Q: What does r2SCAN with semicore states give for an O atom (bonded to 2 In and 1 Zn at 2.00 to 2.11 Å) in non-crystalline In–Ga–Zn oxide with [In]:[Ga]:[Zn] = 4:1:1 (defect-free, quenched sample 6) (remark: such values missed their lab check; a learned potential made the glass)?
A: The quadrupole coupling C_Q of ¹⁷O is 3.56 MHz.

Task: estimate the HSE06 on r2SCAN geometries result for an O atom (bonded to 2 Ga and 1 Zn; 3.25 Å from the defect) at interstitial H (charge -1; as a hydroxyl; nearest metals Ga at 2.3 Å, Ga at 2.5 Å, Ga at 2.6 Å, Zn at 2.7 Å and Ga at 2.9 Å) in amorphous Ga-Zn-O with Ga:Zn = 5:1 (remark: such values missed their lab check; a learned potential made the glass; metals trap two of the electrons; the sign means little, as η is near 1).
Answer: quadrupole coupling C_Q of ¹⁷O -4.49 MHz

Task: estimate the LAK on r2SCAN geometries result for an O atom (bonded to 2 Ga and 1 Zn; 2.93 Å from the defect) at interstitial H (charge -1; as H on metal; nearest metals Ga at 1.6 Å, Zn at 1.7 Å, Zn at 2.7 Å, Ga at 2.7 Å and Ga at 3.2 Å) in amorphous Ga-Zn-O with Ga:Zn = 1:1 (remark: such values missed their lab check; a learned potential made the glass; usually not the lowest form at this charge; includes a lasting rearrangement of the glass).
Answer: quadrupole coupling C_Q of ¹⁷O 4.38 MHz

Task: estimate the LAK on r2SCAN geometries result for an O atom (neighbours Zn at 2.00 Å (which has 4 O), Zn at 2.06 Å (5 O), Zn at 2.06 Å (4 O), In at 2.14 Å (5 O); 3.92 Å from the defect) at an O vacancy holding one H (charge +1; as H on metal; the missing O was bonded to 1 In and 2 Zn; nearest metals Zn at 1.9 Å, Zn at 2.0 Å, In at 2.3 Å, Zn at 2.8 Å and Zn at 3.1 Å) in non-crystalline In–Ga–Zn oxide with [In]:[Ga]:[Zn] = 5:1:6 (remark: such values missed their lab check; a learned potential made the glass; includes a lasting rearrangement of the glass).
Answer: quadrupole coupling C_Q of ¹⁷O 3.49 MHz and field-gradient asymmetry η 0.78

Q: What does r2SCAN with semicore states give for an O atom (bonded to 1 Ga and 3 Zn at 1.86 to 2.06 Å) in amorphous Ga-Zn-O with Ga:Zn = 1:2 (defect-free, quenched sample 3) (remark: such values missed their lab check; a learned potential made the glass)?
A: The quadrupole coupling C_Q of ¹⁷O is -2.73 MHz.

Task: estimate the r²SCAN result for an O atom (bonded to 2 In and 1 Zn; 2.92 Å from the defect) at an O vacancy holding one H (charge -1; as H on metal; the missing O was bonded to 3 In and 1 Zn; nearest metals In at 2.2 Å, In at 2.2 Å, Zn at 2.3 Å, In at 2.3 Å and In at 3.1 Å) in amorphous In-Zn-O with In:Zn = 1:2 (remark: such values missed their lab check; a learned potential made the glass; it may ionize in a larger cell; metals trap two of the electrons, and in HSE06 such forms are almost never as stable as charge +1).
Answer: quadrupole coupling C_Q of ¹⁷O -3.75 MHz and field-gradient asymmetry η 0.73

Task: estimate the r²SCAN result for an O atom (bonded to 2 Ga and 1 Zn; 2.96 Å from the defect) at an O vacancy (charge 0; the missing O was bonded to 2 Ga and 1 Zn; nearest metals Ga at 1.5 Å, Ga at 1.5 Å, Zn at 2.1 Å, Zn at 3.0 Å and Zn at 3.4 Å) in amorphous Ga-Zn-O with Ga:Zn = 1:5 (remark: such values missed their lab check; a learned potential made the glass).
Answer: quadrupole coupling C_Q of ¹⁷O 3.51 MHz and field-gradient asymmetry η 0.76

Q: What does HSE06 on r2SCAN geometries give for an O atom (bonded to 1 In, 1 Ga and 2 Zn; 3.97 Å from the defect) at interstitial H (charge +1; as a hydroxyl; nearest metals Ga at 2.2 Å, Ga at 2.4 Å, Zn at 2.5 Å, In at 3.0 Å and In at 3.0 Å) in non-crystalline In–Ga–Zn oxide with [In]:[Ga]:[Zn] = 3:2:1 (remark: such values missed their lab check; a learned potential made the glass; the sign means little, as η is near 1)?
A: The quadrupole coupling C_Q of ¹⁷O is 1.50 MHz.

Q: What does HSE06 on r2SCAN geometries give for an O atom (bonded to 1 In and 2 Ga; 3.32 Å from the defect) at an O vacancy with one H 2.3 Å away (charge -1; as H on metal; the missing O was bonded to 1 In and 3 Ga; the metals nearest to the vacant site are Ga at 1.6 Å, Ga at 1.7 Å, Ga at 2.3 Å, In at 2.7 Å and Ga at 3.3 Å) in amorphous In-Ga-O with In:Ga = 1:2 (remark: such values missed their lab check; a learned potential made the glass; metals trap two of the electrons, and in HSE06 such forms are almost never as stable as charge +1)?
A: The quadrupole coupling C_Q of ¹⁷O is 6.03 MHz.

Task: estimate the r2SCAN with semicore states result for an O atom (bonded to 3 In at 2.07 to 2.12 Å) in amorphous In-Zn-O with In:Zn = 5:1 (defect-free, quenched sample 7) (remark: such values missed their lab check; a learned potential made the glass).
Answer: quadrupole coupling C_Q of ¹⁷O 5.80 MHz

Q: What does LAK on r2SCAN geometries give for an O atom (bonded to 2 In, 1 Ga and 1 Zn at 1.93 to 2.36 Å) in amorphous In-Ga-Zn oxide (In:Ga:Zn = 1:4:1) (defect-free, quenched sample 3) (remark: such values missed their lab check; a learned potential made the glass)?
A: The quadrupole coupling C_Q of ¹⁷O is 3.89 MHz.

Task: estimate the r²SCAN result for an O atom (bonded to 4 Zn; 3.07 Å from the defect) at an O vacancy holding one H (charge -1; as H on metal; the missing O was bonded to 1 Ga and 2 Zn; nearest metals Zn at 1.4 Å, Ga at 1.8 Å, Zn at 2.0 Å, Zn at 3.4 Å and In at 3.6 Å) in non-crystalline In–Ga–Zn oxide with [In]:[Ga]:[Zn] = 1:1:4 (remark: such values missed their lab check; a learned potential made the glass; it may ionize in a larger cell; metals trap two of the electrons, and in HSE06 such forms are almost never as stable as charge +1).
Answer: quadrupole coupling C_Q of ¹⁷O 2.36 MHz and field-gradient asymmetry η 0.81

Q: What does LAK on r2SCAN geometries give for an O atom (bonded to 3 Ga at 1.92 to 2.00 Å) in amorphous In-Ga oxide (In:Ga = 2:1) (defect-free, quenched sample 6) (remark: such values missed their lab check; a learned potential made the glass; the sign means little, as η is near 1)?
A: The quadrupole coupling C_Q of ¹⁷O is -2.00 MHz.

Q: What does LAK on r2SCAN geometries give for an O atom (bonded to 1 In and 2 Ga; 2.91 Å from the defect) at an O vacancy holding one H (charge +1; as H on metal; the missing O was bonded to 1 In, 1 Ga and 1 Zn; nearest metals Ga at 1.9 Å, Zn at 1.9 Å, In at 2.2 Å, Ga at 3.5 Å and Ga at 3.5 Å) in amorphous InGaZnO4 cooled from the melt at 3 K/ps (remark: such values missed their lab check; a learned potential made the glass)?
A: The quadrupole coupling C_Q of ¹⁷O is 5.19 MHz.

Task: estimate the r²SCAN result for an O atom (bonded to 2 Ga and 1 Zn; 3.90 Å from the defect) at an O vacancy holding one H (charge +1; as H on metal; the missing O was bonded to 2 Ga and 1 Zn; nearest metals Ga at 1.9 Å, Zn at 2.0 Å, Ga at 2.5 Å, Ga at 2.5 Å and Zn at 3.5 Å) in amorphous Ga-Zn-O with Ga:Zn = 2:1 (remark: such values missed their lab check; a learned potential made the glass; includes a lasting rearrangement of the glass).
Answer: quadrupole coupling C_Q of ¹⁷O 5.31 MHz and field-gradient asymmetry η 0.19

Task: estimate the r²SCAN result for an O atom (bonded to 4 In; 3.31 Å from the defect) at an O vacancy (charge +2; the missing O was bonded to 2 In and 1 Ga; nearest metals Ga at 2.3 Å, In at 2.5 Å, In at 2.5 Å, Ga at 2.6 Å and In at 2.9 Å) in amorphous In-Ga-O with In:Ga = 3:1 (remark: such values missed their lab check; a learned potential made the glass).
Answer: quadrupole coupling C_Q of ¹⁷O -1.74 MHz and field-gradient asymmetry η 0.41

Q: What does r²SCAN give for an O atom (bonded to 2 Ga and 1 Zn; 3.24 Å from the defect) at an O vacancy holding one H (charge +1; as H on metal; the missing O was bonded to 2 In and 1 Ga; nearest metals Ga at 1.9 Å, In at 1.9 Å, In at 2.5 Å, Ga at 2.9 Å and Zn at 3.0 Å) in non-crystalline In–Ga–Zn oxide with [In]:[Ga]:[Zn] = 2:3:1 (remark: such values missed their lab check; a learned potential made the glass)?
A: The quadrupole coupling C_Q of ¹⁷O is 5.72 MHz and the field-gradient asymmetry η is 0.39.

Task: estimate the LAK on r2SCAN geometries result for an O atom (bonded to 2 In and 1 Ga at 1.87 to 2.09 Å) in non-crystalline In–Ga–Zn oxide with [In]:[Ga]:[Zn] = 2:1:2 (defect-free, quenched sample 7) (remark: such values missed their lab check; a learned potential made the glass).
Answer: quadrupole coupling C_Q of ¹⁷O 4.73 MHz

Task: estimate the HSE06 on r2SCAN geometries result for an O atom (bonded to 2 In and 1 Ga; 3.65 Å from the defect) at an O vacancy (charge 0; the missing O was bonded to 2 In and 1 Ga; nearest metals In at 1.6 Å, Ga at 1.7 Å, In at 2.2 Å, In at 3.1 Å and Zn at 3.5 Å) in amorphous In-Ga-Zn oxide (In:Ga:Zn = 3:1:1) (remark: such values missed their lab check; a learned potential made the glass).
Answer: quadrupole coupling C_Q of ¹⁷O 3.66 MHz

Q: What does HSE06 on r2SCAN geometries give for an O atom (bonded to 4 In; 2.98 Å from the defect) at an O vacancy (charge 0; the missing O was bonded to 4 In; nearest metals In at 1.9 Å, In at 2.1 Å, In at 2.3 Å, In at 2.8 Å and In at 3.9 Å) in amorphous In2O3 (remark: such values missed their lab check; a learned potential made the glass; the structure isn't a minimum in HSE06; it may ionize in a larger cell)?
A: The quadrupole coupling C_Q of ¹⁷O is 5.25 MHz.

Q: What does LAK on r2SCAN geometries give for an O atom (bonded to 4 In at 2.19 to 2.29 Å) in amorphous In-Zn-O with In:Zn = 2:1 (defect-free, quenched sample 7) (remark: such values missed their lab check; a learned potential made the glass)?
A: The quadrupole coupling C_Q of ¹⁷O is -1.85 MHz.

Task: estimate the LAK on r2SCAN geometries result for an O atom (bonded to 1 In, 1 Ga and 1 Zn at 1.82 to 2.17 Å) (the higher in coupling of 2 such) in non-crystalline In–Ga–Zn oxide with [In]:[Ga]:[Zn] = 5:1:3 (defect-free, quenched sample 6) (remark: such values missed their lab check; a learned potential made the glass).
Answer: quadrupole coupling C_Q of ¹⁷O 5.47 MHz

Task: estimate the HSE06 on r2SCAN geometries result for an O atom (bonded to 2 In and 2 Zn; 3.98 Å from the defect) at interstitial H (charge -1; as a hydroxyl; nearest metals Ga at 2.4 Å, In at 2.5 Å, Ga at 2.7 Å, Zn at 2.7 Å and In at 2.7 Å) in amorphous In-Ga-Zn oxide (In:Ga:Zn = 2:1:1) (remark: such values missed their lab check; a learned potential made the glass; metals trap two of the electrons, and in HSE06 such forms are almost never as stable as charge +1; includes a lasting rearrangement of the glass).
Answer: quadrupole coupling C_Q of ¹⁷O -2.11 MHz

Q: What does LAK on r2SCAN geometries give for an O atom (bonded to 3 In at 2.09 to 2.28 Å) in non-crystalline In–Ga–Zn oxide with [In]:[Ga]:[Zn] = 1:3:6 (defect-free, quenched sample 8) (remark: such values missed their lab check; a learned potential made the glass)?
A: The quadrupole coupling C_Q of ¹⁷O is 4.95 MHz.